Computed values

Formula & Space group & System & Theory & Remark & Result \\
\hline
monoclinic HfO$_{2}$ & No. 14 & ruthenium interstitial defect (Ru$_\text{i}$), total spin moment of 1 μB in the +1 charge state and 0 μB in the 0 charge state & r²SCAN & this method missed its lab check & transition level ε(+1/0) measured from the VBM 3.07 eV; transition level ε(+1/0) measured down from the CBM 1.52 eV \\
monoclinic ZrO2 & P21/c & Rh on Zr's site & HSE & less sure for a partly filled d or f shell; the carriers may be the host's own; a charge may not be stable; the host's gap may be too narrow & transition level ε(+3/+1) measured from the VBM 0.68 eV; transition level ε(+3/+1) measured down from the CBM 4.59 eV \\
HfZrO4 & Cmmm & interstitial W & r²SCAN with HSE06 band edges & a lower state may be missing; spin-orbit coupling matters here, and is left out; less sure for a partly filled d or f shell; an unsure finite-size correction; a charge may not be stable; the host's gap may be too narrow & transition level ε(+6/+5) measured from the VBM 2.27 eV; transition level ε(+6/+5) measured down from the CBM 3.03 eV; transition level ε(+5/+4) measured from the VBM 2.45 eV; transition level ε(+5/+4) measured down from the CBM 2.85 eV \\
N_O defect in amorphous InGaZnO$_{4}$ with a low mass density of 4.75 g cm⁻³ & - & O site, originally CN = 3 with r(O–In) = 2.11, 2.14, 2.26 Å & HSE & a learned potential made the glass; not checked against measurements, and a related check on crystals missed; one site in one model & transition level ε(+1/-1) measured from the VBM 1.90 eV \\
4H-SiC & No. 186 & complex of the silicon vacancy and fluorine incorporated on the carbon sublattice (V$_\text{Si}$–F$_\text{C}$), most stable geometry for each charge state & r²SCAN & not checked against measurements & transition level ε(0/-1) measured from the VBM 1.73 eV; linear pressure coefficient of ε(0/-1) − E$_{VBM}$ 5 meV/GPa; ∂(E$_{CBM}$ − ε(0/-1))/∂P -2 meV/GPa \\
t-Te & - & tungsten interstitial defect (W$_\text{i}$) & HSE & an unsure finite-size correction; a lower state may be missing; spin-orbit coupling matters here, and is left out; less sure for a partly filled d or f shell; this method missed its lab check & transition level ε(+1/0) measured from the VBM 0.35 eV; transition level ε(+1/0) measured down from the CBM 0.37 eV \\
rutile SnO$_{2}$ & No. 136 & tantalum interstitial defect (Ta$_\text{i}$) & DD-RSH-CAM + a hydrogenic model with r²SCAN's band mass & a lower state may be missing; spin-orbit coupling matters here, and is left out; less sure for a partly filled d or f shell; the host's gap may be too wide; this method missed its lab check & transition level ε(+3/+2) measured from the VBM 3.92 eV; transition level ε(+3/+2) measured down from the CBM 0.22 eV; transition level ε(+2/+1) measured from the VBM 4.04 eV; transition level ε(+2/+1) measured down from the CBM 0.10 eV; transition level ε(+1/0) measured from the VBM 4.12 eV; transition level ε(+1/0) measured down from the CBM 0.03 eV \\
an extra Cu atom in amorphous La2O3 & - & mean over cells' lowest sites & r²SCAN & not checked against measurements; a learned potential made the glass; a charge between them is left out, as it didn't stay on the guest & transition level ε(+1/-1) measured from the VBM 2.86 eV \\
N adatom on free-standing monolayer InSe & - & - & HSE & the same atoms are lower as another defect; such values missed their lab check & transition level ε(+1/0) measured from the VBM 0.42 eV; transition level ε(+1/0) measured down from the CBM 1.85 eV; ε(+1/0) vs. vacuum -6.02 eV; transition level ε(0/-1) measured from the VBM 2.11 eV; transition level ε(0/-1) measured down from the CBM 0.16 eV; ε(0/-1) vs. vacuum -4.33 eV \\
Sb_Ga in free-standing monolayer GaSe & - & - & HSE & such values missed their lab check & transition level ε(+2/+1) measured from the VBM 0.29 eV; transition level ε(+2/+1) measured down from the CBM 2.56 eV; ε(+2/+1) vs. vacuum -6.02 eV; transition level ε(+1/0) measured from the VBM 0.83 eV; transition level ε(+1/0) measured down from the CBM 2.01 eV; ε(+1/0) vs. vacuum -5.48 eV \\
α-Al$_{2}$O$_{3}$ & - & carbon interstitial defect (C$_\text{i}$), total magnetic moment 1 μB for q = +1 and 0 μB for q = 0, metastable configuration at q = 0 & r²SCAN & one charge is never the lowest (negative U); this method missed its lab check & transition level ε(+1/0) measured from the VBM 3.50 eV; transition level ε(+1/0) measured down from the CBM 3.65 eV \\
GaN & - & complex of a hydrogen interstitial defect and arsenic incorporated on the nitrogen sublattice (H$_\text{i}$–As$_\text{N}$), most stable geometry for each charge state & HSE & not checked against measurements & transition level ε(+1/-1) measured from the VBM 2.68 eV; linear pressure coefficient of ε(+1/-1) − E$_{VBM}$ -4 meV/GPa; ∂(E$_{CBM}$ − ε(+1/-1))/∂P 42 meV/GPa \\
excess Ru atom in non-crystalline Al$_{3}$O$_{3}$N & - & averaged over cells with only the lowest-energy site of each counted & r²SCAN & not checked against measurements; a learned potential made the glass & transition level ε(+4/+3) measured from the VBM 0.07 eV; transition level ε(+3/+2) measured from the VBM 0.81 eV; transition level ε(+2/+1) measured from the VBM 1.68 eV; transition level ε(+1/0) measured from the VBM 2.39 eV; transition level ε(0/-1) measured from the VBM 3.07 eV \\
CuAu-I GaAlAs$_{2}$ & - & chromium incorporated on the gallium sublattice (Cr$_\text{Ga}$), ordered phase of the alloy & DD-RSH-CAM & may be too deep; less sure for a partly filled d or f shell; this method missed its lab check & transition level ε(0/-1) measured from the VBM 0.62 eV; transition level ε(0/-1) measured down from the CBM 1.41 eV \\
InAl7N8 & Cm & interstitial Si, an ordered alloy & DD-RSH-CAM & a lower state may be missing; not converged with the cell's size; this method missed its lab check & transition level ε(+2/0) measured from the VBM 3.88 eV; transition level ε(+2/0) measured down from the CBM 1.35 eV; transition level ε(0/-1) measured from the VBM 4.00 eV; transition level ε(0/-1) measured down from the CBM 1.23 eV; transition level ε(-1/-2) measured from the VBM 4.74 eV; transition level ε(-1/-2) measured down from the CBM 0.48 eV \\
Ta substituting for Hf in free-standing monolayer 1T-HfSe$_{2}$ & - & - & r²SCAN+rVV10 + SOC & such values missed their lab check & transition level ε(+1/0) measured from the VBM 0.37 eV; transition level ε(+1/0) measured down from the CBM 0.42 eV; ε(+1/0) vs. vacuum -5.35 eV; transition level ε(0/-1) measured from the VBM 0.77 eV; transition level ε(0/-1) measured down from the CBM 0.01 eV; ε(0/-1) vs. vacuum -4.94 eV \\